DFT results

crystal & symmetry & theory & V/N [A^3/atom] \\
\hline
HfNb3Pt4Si4 & Pm & PBEsol & 15.2 \\